- adsorbed SO2 on bare Co(0001), adsorbed without dissociation, 1.19/nm²: r2SCAN+rVV10 d_min(O_ads-Co_surf) 2.00 Å, d_min(S_ads-Co_surf) 2.17 Å, largest change in sulfur-oxygen bond length on adsorption 0.212 Å